Calculated properties

When a Zn atom (bonded to 4 O; 1.79 Å from the defect) at an O vacancy (charge +2; the missing O was bonded to 1 In, 1 Ga and 2 Zn; nearest metals Zn at 1.8 Å, Zn at 1.8 Å, Ga at 2.7 Å, In at 3.0 Å and Zn at 3.0 Å) in InGaZnO4 (amorphous, quench rate = 3 K/ps) is calculated with r2SCAN (remark: such values missed their lab check; a learned potential made the glass; includes a lasting rearrangement of the glass), the quadrupole coupling C_Q of ⁶⁷Zn is -20.4 MHz and the field-gradient asymmetry η is 0.46.